Calculations on ScPd3 on Si(001) with r2SCAN meta-GGA yield an interface energy of 0.11 J/m².

Calculations on the Mg-ended KMgF3(001)/TiN(001) interface with r2SCAN+rVV10 with HSE06 band edges yield an electron barrier of 2.95 eV.

With r2SCAN meta-GGA, we obtain for amorphous SiO2/largely crystalline HfO2 with an oxide layer of 75% U and 25% Be (remark: a learned potential made the glass) a threshold shift of -0.044 V, an added thickness of 3.393 Å and an energy per cation from its crystalline oxide of 0.436 eV.

Calculations on an Ir(110) (Fm-3m)/Sr3BiN(110) (Pm-3m) Schottky contact with r2SCAN+rVV10 with HSE06 band edges (remark: this method failed a lab check: a barrier's change between two metals on one substrate) yield an electron barrier of 0.27 eV.

Calculations on amorphous ZrO2 with a SnY overlayer with r2SCAN meta-GGA (remark: a learned potential made the glass; this method failed a lab check: effective work function on HfO₂) yield an effective work function of 3.602 eV.

With r2SCAN+rVV10 with HSE06 band edges, we obtain for a Fe3Al2Si4(001) (Cmcm)/MoO3(100) (Pnma) Schottky contact (remark: this method failed a lab check: a barrier's change between two metals on one substrate) an electron barrier of 0.29 eV and a hole barrier of 2.91 eV.

With r2SCAN with HSE06 band edges, we obtain for the Pd5B2/3C-SiC(100) interface (remark: this method failed its lab check) an electron barrier of 0.84 eV and a hole barrier of 1.38 eV.

Calculations on an InGaSb2(112) (P-4m2) [zincblende (110)]/CdSe(110) (F-43m) stack, fit 2 with r2SCAN+rVV10 yield a work of separation of 1.03 J/m², a shortest distance across of 2.50 Å and an interface dipole of -0.29 eV.

With r2SCAN+rVV10 with HSE06 band edges, we obtain for the Sr-ended SrZrO3(101)/In(101) interface an electron barrier of 1.52 eV.

Calculations on amorphous SiO2 with a Lu3In overlayer with r2SCAN with HSE06 band edges (remark: a learned potential made the glass; doubtful) yield a hole barrier of 5.795 eV.

Calculations on amorphous ZrO2 with a crystalline AgPt overlayer, with 7 O/nm² at the interface with r2SCAN meta-GGA (remark: a learned potential made the glass) yield a work function of the parted electrode of 5.715 eV and a unrelaxed work of separation of 2.226 J/m².

Calculations on the NiSi/Si(100) interface, with interfacial Pt with r2SCAN with HSE06 band edges (remark: this method failed its lab check) yield an electron barrier of 0.61 eV and a hole barrier of 0.50 eV.

With r2SCAN+rVV10 with HSE06 band edges, we obtain for AlAs(110) (F-43m) covered by MgGeP2(101) (I-42d) a valence offset (film less substrate) of 0.03 eV and a conduction offset (film less substrate) of 0.13 eV.

With r2SCAN+rVV10, we obtain for a RuTe2(100) (Pa-3)/BeO(11-20) (P6_3mc) stack a work of separation of 0.39 J/m², a shortest distance across of 2.90 Å and an interface dipole of -0.06 eV.

Calculations on a HoTl(110) (Pm-3m)/NbAs(103) (I4_1md) stack with r2SCAN+rVV10 yield a work of separation of 2.15 J/m², a shortest distance across of 2.72 Å and a contact potential of -1.13 eV.

With r2SCAN with HSE06 band edges, we obtain for amorphous HfO2 with a largely disordered Hf3Be overlayer, with 4.5 O/nm² at the interface (remark: a learned potential made the glass; doubtful) a hole barrier of 4.627 eV.